Calculations on P substituting for O (3-fold site) in Hf3TiO8 (P-43m) (1 in 16) with TM yield a calculated largest gap near E$_F$ of 0.611 eV and a calculated occupied-unoccupied gap of 0.611 eV. Calculations on a Pb substitutional on Sc in thortveitite (Sc$_2$Si$_2$O$_7$) (C2/m, no. 12) (25% Pb-doped) with PBEsol yield a calculated largest gap near E$_F$ of 2.725 eV and a calculated occupied-unoccupied gap of 0.000 eV. Calculations on BiSb$_3$TeS$_5$ (Pm, no. 6) with PBEsol yield a theoretical density of 5.560 g/cc, a mean distance to the closest neighbouring atom of 2.627 Å, an a of 11.51 Å, a b-axis lattice constant of 3.926 Å, a c of 11.85 Å and a conventional unit-cell parameter β of 105.9 °. With r2SCAN+SOC, we obtain for the (100) surface of PtPdZn4 (C2/m) (12.2 Å film) a DOS near E$_F$ (about ±0.2 eV) of 0.257 states/eV per atom.